formula & symmetry & experimental value & method & bulk modulus [GPa] \\
\hline
hexagonal MnOs & P6̄m2, hexagonal & - & DFT (r2SCAN) & 211 \\
Fe7Al3 & C2/m & - & DFT (r2SCAN) & 151 \\
Cu2MnSiTe4 & I-42m & - & DFT (r2SCAN) & 54 \\
monoclinic Mo₃Na₂O₁₆Te₃ & C2, monoclinic & - & DFT (r2SCAN) & 35 \\
LiBO2 & P21/c & - & DFT (r2SCAN) & 62 \\
dehydroxylated pyrophyllite (Al2Si4O11) & P-1 & - & r2SCAN+rVV10 & 57 \\
Ni10ZnP3 & P-3m1 & - & DFT (r2SCAN) & 210 \\
tetragonal Ag₂SiTe₄Zn & I4̄, tetragonal & - & DFT (r2SCAN) & 47 \\
monoclinic Ca₂NbO₆Sc & P2₁/c, monoclinic & - & DFT (r2SCAN) & 166 \\
triclinic Ag₅Au₂Pd₂ & P1̄, triclinic & - & DFT (r2SCAN) & 130 \\
orthorhombic N₂SiTi₄ & Cmcm, orthorhombic & - & DFT (r2SCAN) & 206 \\
monoclinic Fe₆Ga & C2/m, monoclinic & - & DFT (r2SCAN) & 163 \\
orthorhombic F₅SbSr & Pbcm, orthorhombic & - & r2SCAN+rVV10 & 46 \\
Mg3SiO4F2 & Pnma & - & r2SCAN+rVV10 & 125 \\
low-temperature trivanadium pentoxide & - & bulk modulus 269 GPa (single crystal, isothermal, linear PV fit, diamond anvil cell XRD) & r2SCAN+U & 210 \\
monoclinic CsH₃Li₂O₃ & P2₁/m, monoclinic & - & DFT (r2SCAN) & 28 \\
monoclinic AsSbTe₃ & C2/m, monoclinic & - & r2SCAN+rVV10 & 25 \\
orthorhombic IrSiTa & Pnma, orthorhombic & - & DFT (r2SCAN) & 279 \\
tetragonal BaHg₈ & I4/mmm, tetragonal & - & DFT (r2SCAN) & 28 \\
trigonal Mg₃S₂Se & P3̄m1, trigonal & - & DFT (r2SCAN) & 75 \\
rocksalt barium monoxide & Fm3̄m, cubic & bulk modulus 70.7 GPa (298 K, adiabatic) & DFT (r2SCAN) & 76 \\
tetragonal Nb₄O₁₁Sr₄ & P4/mmm, tetragonal & - & DFT (r2SCAN) & 166 \\
orthorhombic Ge₂LuRu & Pbam, orthorhombic & - & DFT (r2SCAN) & 140 \\
tetragonal AuGa₄Rh₅ & P4/mmm, tetragonal & - & DFT (r2SCAN) & 204 \\
hexagonal H₉KMg₃Rb₂ & P6₃/mmc, hexagonal & - & DFT (r2SCAN) & 32 \\
RbScSe2 & R-3m & - & DFT (r2SCAN) & 44 \\
orthorhombic NiOZr₃ & Cmcm, orthorhombic & - & DFT (PBEsol) & 166 \\
γ-sodium fluoroberyllate & - & - & r2SCAN+rVV10 & 45 \\
hexagonal AlPaPt₂ & P6₃/mmc, hexagonal & - & DFT (r2SCAN) & 180 \\
Si2C2H3Cl5 & P-1 & - & DFT (r2SCAN) & 5 \\
rhombohedral Ag₃K₂P₂Rb & R3̄m, rhombohedral & - & r2SCAN+rVV10 & 31 \\
tetragonal Mg₅SeTe₄ & I4/mmm, tetragonal & - & DFT (r2SCAN) & 51 \\